RbIn2BiI6 in R3 / vdW-DF3-opt2 / mean electron mass 1.43 electron masses
Cd$_3$HgZn$_2$Se$_6$ in Cm / DFT-PBEsol (remark: doubtful: the gap is so narrow that the bands may be inverted) / mean electron mass 0.03 electron masses
KNbTe$_2$ in P6$_3$/mmc / DFT (r2SCAN) (remark: doubtful) / mean electron mass 0.52 electron masses
Li$_3$AgIn$_2$Cl$_6$ in C2 / WC / mean electron mass 0.57 electron masses
WSnBaO6 in P312 / r²SCAN+rVV10 / mean electron mass 0.72 electron masses
Mg$_2$CdS$_2$Se in Cmc2$_1$ / MS-PBEl / mean electron mass 0.25 electron masses
ordered CsPbI$_{2.5}$Br$_{0.5}$ in Amm2 / AM05 / mean electron mass 0.18 electron masses
Sr3AsIBr2 in P4/mmm / DFT-PBEsol / mean electron mass 0.33 electron masses
YAuSTe in R$\bar{3}$m / DFT-PBEsol / mean electron mass 0.49 electron masses
Rb$_2$K$_3$LiO$_2$Te in Pmm2 / hybrid DFT (HSE06) / mean electron mass 0.43 electron masses
Rb$_2$Ag$_2$TiSe$_4$ in C222 / DFT (r2SCAN) / mean electron mass 0.94 electron masses
CdThF$_6$ in Fm$\bar{3}$m / DFT-PBEsol / mean electron mass 0.76 electron masses